Simulation summary

one O2 molecule on free-standing pristine graphene was studied in HSE06-D3(BJ) on r2SCAN+rVV10 geometries (remark: r2SCAN+rVV10 missed its lab check on the few such cases measured; bonds of the sheet break open; one such state, which may not be the lowest), where its energy relative to the free gas (dissociated and chemisorbed) equals 0.75 eV.